First-principles data

compound	symmetry	case	theory	remark	result	lab value
AlLiCs₂Cl₆	Fm3̄m	at 1 GPa	GW (G₀W₀@HSE06)	-	calculated Eg 7.1 eV	-
Sr₆Te₃S₂Se	C2	-	PET-OMAD-S (machine-learned potential)	-	transverse sound velocity vt of the polycrystalline aggregate 2.360 km s⁻¹; ΘD (elastic) 246.2 K	-
Ga₃Cd₂LiSc₆	Immm	-	DFT-r2SCAN	-	calculated Eg 0.0 eV	-
ZrS₂	R3̄m	+3% biaxial strain in the (0001) plane, other dimensions held	vdW-DF2	-	calculated Eg^dir 1.327 eV	-
Nb2GeC MAX phase	P63/mmc	on the lattice of Nb2AuC	TPSS	-	near-Fermi-level density of states (DOS, window half-width ≈ 0.2 eV) 0.524 states/eV per atom	-
AlIn₃NAs₃	Cm	-	DFT-HSE06	-	E_form -0.2 eV/atom	-
SnPd₂Ca	R3̄m	+4.5% uniaxial strain along [1-100], other dimensions held	DFT-PBEsol	without LO-TO splitting	highest phonon wavenumber at q = 0 (without LO–TO splitting) 224 1/cm	-
CuTi₂As₄	P4̄m2	-	DFT-r2SCAN	-	basal-plane resistivity due to electron-phonon scattering at room temperature 25.67 uOhm cm; phonon-induced electrical resistivity in the c direction at room temperature 103.5 uOhm cm; electron-phonon coupling constant λ 0.395; electron mean free path λ (300 K) 7.123 nm	-
Al₃NiAg₂Ti₂Hf	Amm2	-	MACE-MPA-0 (machine-learned potential)	without LO-TO splitting	highest phonon wavenumber at q = 0 (without LO–TO splitting) 303 1/cm	-
InAl2BN4	P-42m	-	DFT-HSE06	-	calculated Eg 3.3 eV	-
ZrSe₂	R3̄m	+0.75% biaxial strain in the (0001) plane	optB88-vdW	-	strain energy per atom 1.083 meV/atom; average in-plane stress (tensile positive) 0.903 GPa	-
CaPdSi	P4/nmm	-	DFT-PBEsol	-	E_form -0.7 eV/atom	-
R-phase FeBiO₃	-	-	DSH	-	net spin moment 0.0 Bohr magnetons per atom	FeBiO3 (perovskite): saturation moment per atom 0.01 μB (in a saturating field, 5 K, weak ferromagnetism of canted antiferromagnet, epitaxial film, SQUID magnetometry)
Mg₃SeO₂	Cmc2₁	-	PET-OMAD-S+D3(BJ) (machine-learned potential)	-	bulk modulus B 92 GPa	-
Mg₂CaSb₂	P3̄m1	+1% biaxial strain in the (0001) plane	DFT-PBEsol	-	calculated Eg^dir 1.156 eV	-
InLaTe2	R3m	-	DFT-PBEsol	-	average volume per atom 36 Å3/atom	-
W₅NbTa₄	P4/mmm	-	DFT-r2SCAN	-	near-Fermi-level density of states (DOS, window half-width ≈ 0.2 eV) 0.693 states/eV per atom	-
HfSi₅C₆	R3	-3% biaxial strain in the (0001) plane	DFT-r2SCAN	-	calculated Eg 1.8 eV	-
TiSi	P4/mmm	on the lattice of TiAl	DFT-PBEsol	-	near-Fermi-level density of states (DOS, window half-width ≈ 0.2 eV) 0.556 states/eV per atom	-
SrBaFr₂F₆	Fm3̄m	+2% biaxial strain in the (111) plane	HISS	without LO-TO splitting	highest phonon wavenumber at q = 0 (without LO–TO splitting) 417 1/cm	-
TlSeO3F	P21/m	-	DFT (LDA)	-	directional harmonic mean hole mass ⟨1/mh*⟩⁻¹ 1.479 m0	-
InScSb₂Se₆	Pm	-	mBJ	-	directional harmonic mean hole mass ⟨1/mh*⟩⁻¹ 0.686 m0	-
ZnCd₂SeSTe	C2	-	r²SCAN+D4	-	E_form -0.7 eV/atom	-
Au4TeSe	P4mm	-	rVV10	doubtful: the gap is so narrow that the bands may be crossed or inverted	calculated Eg 0.1 eV	-